[HSE06] KBi2NbO6 (C2/m): mean atomic volume = 16 Å³ per atom
[PBEsol+U] CaCdZnS3 (Cm): calculated minimum direct band gap = 2.094 eV
[PBEsol] CdPt₂B (P-3m1): density of states N(E) averaged over approximately EF ± 0.2 eV = 0.226 states/eV per atom, mean Fermi velocity ⟨vF⟩ = 6.808 10⁵ m/s, ħω_p (directional average) = 5.165 eV, intraband plasma frequency ωp (E ∥ ab) = 4.179 eV, unscreened plasma frequency along c = 6.715 eV, mean ρ0 × λ over crystal directions = 17.35 10⁻¹⁶ Ω m²
[r2SCAN] TlInZnSiTe4 (I222): ΔHf = -0.3 eV/atom
[PET-OMat-S (machine-learned potential)] BaNaP (P4/nmm): lowest q = 0 optical phonon frequency ν_opt (minus sign if imaginary) = 68.95 cm^-1, directionally averaged lattice thermal conductivity κL at room temperature = 1.680 W/m-K, κL perpendicular to c at room temperature = 1.898 W/m-K, lattice contribution to the c-axis thermal conductivity at room temperature = 1.243 W/m-K, Tr(κL)/3 at room temperature with zero isotopic mass variance = 1.683 W/m-K
[HSE06] Hf4CoAl (I422): mean atomic volume = 19 Å³ per atom
[PBEsol] Ga₂CdZr (P4/mmm), P = 1.5 GPa: density of states N(E) averaged over approximately EF ± 0.2 eV = 0.295 states/eV per atom, mean Fermi velocity ⟨vF⟩ = 7.618 10⁵ m/s
[PBEsol] Al₂PAsO₈ (Cmmm): hole effective mass mh* harmonically averaged over directions = 1.296 m_e, Voigt–Reuss–Hill shear modulus = 161.1 GPa, E_Hill = 393.5 GPa, νH = 0.221, speed of sound (longitudinal, polycrystalline) = 9.831 km s⁻¹
[r2SCAN] Cd₄BeMgSe₂Te₄ (C2), +2% strain applied along the [010] axis: ε(0) = 10
[HSE06] LiCaYF6 (P3): mean atomic volume = 12 Å³ per atom
[LDA] GaCdAsS (R3m): hole effective mass mh* harmonically averaged over directions = 0.070 m_e
[PET-OMAD-S (machine-learned potential)] Sn₃As₂SeS₅ (P1) (remark: without LO-TO splitting): highest-frequency Γ mode without LO–TO splitting = 340 cm^-1